Simulation summary

Compound	Case	Functional	Remark	Bader charge of the Ga atom [e]	Overall QTAIM (Bader) charge of the ligands [e]	Ga atom outward displacement [Å]	d_min(Ga–surface) [Å]	CN of Ga to the surface (remaining bonds, excluding ligands)
GaN(0001), with three Cl for every four top Ga atoms	top Ga atom (originally bonded to 3 N and 2 Cl) carrying 2 tfac (the surface has 2 Cl fewer; tfac = trifluoroacetylacetonate), 1.05 nm² cell	r2SCAN+rVV10	a state may be metastable; crowded by its periodic images; the polar slab has an unscreened field	1.96	-1.32	3.32	2.35	2